First-principles data

When CoVO3F (Pc) is calculated with r2SCAN+U, the lower of the donor d fraction at the top of the valence band and the acceptor d fraction at the bottom of the conduction band is 70 %.
We ran r2SCAN+U on MnNbSbO6 (P42nm) and found that its lower of the donor d fraction at the top of the valence band and the acceptor d fraction at the bottom of the conduction band is 54 %.
We ran r2SCAN+U on MnNb2O6 (R3) and found that its lower of the donor d fraction at the top of the valence band and the acceptor d fraction at the bottom of the conduction band is 47 %.
When Mn2ScTaO6 (R3) is calculated with r2SCAN+U, the lower of the donor d fraction at the top of the valence band and the acceptor d fraction at the bottom of the conduction band is 50 %.
When RbCoVO4 (P63) is calculated with r2SCAN+U, the lower of the donor d fraction at the top of the valence band and the acceptor d fraction at the bottom of the conduction band is 54 %.
When Fe2ScNbO6 (P1) is calculated with r2SCAN+U, the lower of the donor d fraction at the top of the valence band and the acceptor d fraction at the bottom of the conduction band is 55 %.
We ran r2SCAN+U on K2MnWO5 (P4mm) and found that its lower of the donor d fraction at the top of the valence band and the acceptor d fraction at the bottom of the conduction band is 12 %.
We ran r2SCAN+U on MnZrNb2O8 (P2) and found that its lower of the donor d fraction at the top of the valence band and the acceptor d fraction at the bottom of the conduction band is 52 %.
When double perovskite Ca2MnWO6 is calculated with r2SCAN+U, the lower of the donor d fraction at the top of the valence band and the acceptor d fraction at the bottom of the conduction band is 52 %.
We ran r2SCAN+U on NaFeNbO4 (Cm) and found that its lower of the donor d fraction at the top of the valence band and the acceptor d fraction at the bottom of the conduction band is 69 %.
We ran r2SCAN+U on LiMnVO4 (Imma) and found that its lower of the donor d fraction at the top of the valence band and the acceptor d fraction at the bottom of the conduction band is 48 %.
We ran r2SCAN+U on iron(II) molybdate (P2/c) and found that its lower of the donor d fraction at the top of the valence band and the acceptor d fraction at the bottom of the conduction band is 67 %.